rhombohedral Fe2Co2In (#166) | DFT-HSE06 | net moment: 1.90 μB/atom
hexagonal Ni2AgCu2In (#187) | SevenNet-l3i5 (machine-learned potential) | volume: 14.2 Å³/atom
rhombohedral Ru2RhNi2Ga5 (#166) | DFT-r2SCAN | lattice constant a: 4.178 Å | lattice constant c: 25.72 Å | density: 9.882 g/cm³ | mean distance to the nearest neighbour: 2.517 Å | shortest distance from Ga to its first shell of neighbours: 2.483 Å | longest distance from Ga to its first shell of neighbours: 2.992 Å
orthorhombic P4N6O (#58) | DFT-HSE06 | calculated smallest direct gap: 6.360 eV
monoclinic Zr2Nb2Ge3 (#12), +2.25% biaxial strain in the (001) plane, other dimensions held | DFT-r2SCAN | mean distance to the nearest neighbour: 2.722 Å | shortest distance from Ge to its first shell of neighbours: 2.662 Å | longest distance from Ge to its first shell of neighbours: 3.039 Å
orthorhombic Y3NbO7 (#63), +0.8% biaxial strain in the (001) plane | DFT-HSE06 | calculated band gap: 4.46 eV
cubic Li3VTe4 (#215) | DFT-PBEsol | energy of formation: -0.54 eV/atom
tetragonal ZrNbSi2Bi2 (#99) | DFT-r2SCAN | lowest optical phonon at the zone centre (negative if imaginary): 84.73 cm⁻¹
tetragonal SbSO (#139), at 2 GPa | DFT (LDA) | volume: 16.6 Å³/atom
tetragonal LaCoGe (#129), -2.25% biaxial strain in the (001) plane, other dimensions held | DFT-PBEsol | density of states within about 0.2 eV of the Fermi level: 0.583 states/eV per atom | spin polarisation near the Fermi level: 39.24 % | largest spin moment on one atom: 0.345 μB | mean in-plane stress, positive in tension: -4.386 GPa
orthorhombic KBa2BiO5 (#71), -0.5% biaxial strain in the (010) plane | SG4 | mean electron mass: 0.75 m_e
orthorhombic ordered Cd0.5Mg0.5Se0.5Te0.5 (#31) | DFT-PBEsol | calculated band gap: 1.03 eV
tetragonal CaCrS2 (#129) | DFT-PBEsol | volume: 20.2 Å³/atom
monoclinic Li2Se2SbPS2 (#6) | PET-MAD-S 1.6 (machine-learned potential) | lowest optical phonon at the zone centre (negative if imaginary): 16.67 cm⁻¹
double perovskite Cs2NaYBr6, +1.6% biaxial strain in the (001) plane | DFT (LDA) | energy relative to the unstrained cell: 2.550 meV/atom | mean in-plane stress, positive in tension: 0.794 GPa
monoclinic ordered Hf0.25Ti0.75Se2 (#12), at 2 GPa | GFN1-xTB (tight binding) (remark: doubtful: it relaxed to a cell whose proportions differ from the given one's by over 8%) | volume: 19.9 Å³/atom
tetragonal K2NaSnOF5 (#107) | HSE06+BSE | binding energy of the lowest direct exciton: 2.034 eV | energy of the lowest bright exciton: 2.619 eV | refractive index at 589 nm with excitons: 1.613
monoclinic Pd4Cu3Sn2 (#12), +2% biaxial strain in the (100) plane | HISS | volume: 15.4 Å³/atom
cubic Sr2HfMoO6 (#225) | DFT-r2SCAN (remark: doubtful: a missing or small moment may come from starting with too little spin, or none) | density of states within about 0.2 eV of the Fermi level: 0.448 states/eV per atom
tetragonal AgPtAu6 (#139) | DFT-PBEsol | volume: 16.9 Å³/atom
orthorhombic ordered In0.25Al0.75P (#38), on the lattice of GaAl3P4 | evGW@r²SCAN | calculated band gap: 2.16 eV
tetragonal ordered Cs0.5Rb0.5H (#123), +2.4% biaxial strain in the (110) plane | DFT-PBEsol (remark: without LO-TO splitting) | top optical phonon: 698 cm-1
CsRb3Rh2Sb4 (Amm2) | PBEsol+DMFT | largest lasting moment of a d shell in the paramagnet: 0.167 μB | largest instantaneous moment of a d shell: 1.152 μB | mass enhancement of the quasiparticles: 1.185
hexagonal MgZrPd (#189) | DFT (LDA) | energy of formation: -0.47 eV/atom